Simulation summary

1. AlS (space group Fm3̄m): LDA average DOS within approximately ±0.4 eV of the Fermi level 0.383 states/eV per atom
2. CoCu₃ (space group C2/m), (010) slab, 7.4 Å film: GGA-PBEsol magnetization M 0.4 μB per atom
3. CuGeNO (space group Pmc2₁), (010) slab, 20.2 Å film: GGA-PBEsol E_vac − E_VBM 5.7 eV
4. Ca3Au4Zn7 (space group P-1), neutral Au vacancy (5-fold site), 28-atom cell: r²SCAN average DOS within approximately ±0.4 eV of the Fermi level 0.398 states/eV per atom
5. BaCa₂RuFe₂O₉ (space group P3m1): SevenNet-0 (machine-learned potential) largest normal-mode wavenumber at the simulation cell's Brillouin-zone center 674.6 cm⁻¹
6. Sc₂SnN (space group R3̄m), (112̄0) slab, 6.5 Å film: r2SCAN+D3(BJ) WF 3.3 eV
7. SnS₂ (space group I4₁/amd), As on the S site, 1 in 16: r²SCAN (remark: doubtful) total spin moment ms of the cell 0.334 Bohr magnetons, highest spin magnetic moment among all atomic sites 0.095 Bohr magnetons
8. AsTe (space group Fm3̄m): GGA-PBEsol volume per atom 25 Å^3/atom